Computed values

## glassy Te$_{0.88}$Sb$_{0.12}$
r2SCAN+rVV10 results
remark: a learned potential made the glass
density: 5.88 g/cm^3

## glassy Ge$_{0.41}$Se$_{0.29}$Si$_{0.25}$S$_{0.05}$
r2SCAN+rVV10 results
remark: a learned potential made the glass; this method failed its lab check; its conductivities tend to be low
k$_{AF}$ (T = 300 K): 0.244 W m⁻¹ K⁻¹
thermal diffusivity D at T = 300 K: 0.161 mm²/s

## a-Fe$_{0.34}$Co$_{0.28}$P$_{0.24}$Si$_{0.14}$
r2SCAN results
remark: a learned potential made the glass; this method failed its lab check
lattice component of the thermal conductivity at 300 K: 0.79 W m⁻¹ K⁻¹

## amorphous Hf38Zr29La21Al12 oxide
r2SCAN+rVV10 results
remark: a learned potential made the glass
specific heat capacity in the harmonic approximation at 100 K: 0.146 J/(g K)
specific heat capacity in the harmonic approximation at 150 K: 0.218 J/(g K)
specific heat capacity in the harmonic approximation at 200 K: 0.275 J/(g K)
specific heat capacity in the harmonic approximation at 250 K: 0.316 J/(g K)
specific heat capacity in the harmonic approximation at 300 K: 0.346 J/(g K)
specific heat capacity in the harmonic approximation at 400 K: 0.384 J/(g K)

## glassy Hf$_{0.54}$Ta$_{0.46}$O$_{x}$
r2SCAN+rVV10 results
remark: a learned potential made the glass
density: 8.811 g/cm^3
modulus of elasticity: 128.410 GPa
mean cationic coordination number ⟨CN⟩: 6.235
avg. bond length: 2.057 Å
ΔE$_{f}$: -3.385 eV/atom

## glassy Te$_{0.38}$Se$_{0.35}$Si$_{0.15}$Ge$_{0.12}$
r2SCAN+rVV10 results
remark: a learned potential made the glass
density: 4.42 g/cm^3

## amorphous B74Si17O9 at 2.063 g/cm³
r2SCAN+rVV10 results
remark: a learned potential made the glass
hydrostatic pressure: -4.8 GPa

## amorphous Si45Al34Y21 oxynitride with 12% N
a learned potential results
density: 3.234 g/cm^3
atom density: 77.386 atoms/nm³
mean cationic coordination number: 4.624